Computed values

| crystal | space group | system | theory | remark | maximum zone-center phonon frequency (no LO-TO splitting) [cm⁻¹] |
|---|---|---|---|---|---|
| VIr3 | Pm-3m | - | PBEsol | without LO-TO splitting | 185 |
| Sn$_{2}$O$_{3}$ | No. 12 | (001) plane strained biaxially by +2%, remaining dimensions unchanged | r2SCAN+D3(BJ) | without LO-TO splitting | 677 |
| Sc$_{6}$InBi$_{2}$S$_{3}$ | No. 12 | - | MACE-MPA-0 (machine-learned potential) | without LO-TO splitting | 327 |
| ordered ZnGa$_{0.5}$Al$_{1.5}$O$_{4}$ | No. 166 | +1.2% biaxial strain parallel to (0001) | r2SCAN | without LO-TO splitting | 745 |
| In$_{2}$Si$_{2}$S$_{3}$O$_{3}$ | No. 1 | +2% uniaxial strain parallel to [001] | HSE06 | without LO-TO splitting | 880 |
| BaCaBO$_{3}$F | No. 174 | - | SevenNet-l3i5 (machine-learned potential) | without LO-TO splitting | 1194 |
| VFe$_{4}$AlSi$_{2}$ | No. 166 | -0.75% biaxial strain parallel to (10$\bar{1}$0) | HISS | without LO-TO splitting | 437 |
| AlB$_{3}$P$_{2}$As$_{2}$ | No. 156 | -1% biaxial strain parallel to (0001) | PET-OMat-S (machine-learned potential) | without LO-TO splitting | 732 |
| In3AlAs2Sb2 | Pmm2 | +3% uniaxial strain along [010] | PBEsol | without LO-TO splitting | 309 |
| Mg2ZnSSe2 | P3m1 | - | PET-MAD-S 1.6 (machine-learned potential) | without LO-TO splitting | 380 |
| ordered Ca$_{2}$PI$_{0.5}$Br$_{0.5}$ | No. 10 | - | PET-MAD-S 1.6 (machine-learned potential) | without LO-TO splitting | 274 |
| MgPb$_{2}$SnSe$_{4}$ | No. 12 | - | PBEsol | without LO-TO splitting | 198 |
| Sr$_{2}$LuBiO$_{6}$ | No. 12 | - | SevenNet-0 (machine-learned potential) | without LO-TO splitting | 647 |
| CsLi$_{2}$ScBr$_{6}$ | No. 148 | - | PET-MAD-S 1.6 (machine-learned potential) | without LO-TO splitting | 311 |
| AuCOBr | No. 31 | keeping the CuCOBr lattice | r2SCAN+D3(BJ) | without LO-TO splitting | 2130 |
| MnBeZn$_{2}$O$_{4}$ | No. 121 | -1.6% uniaxial strain parallel to [110] | PBEsol | without LO-TO splitting | 669 |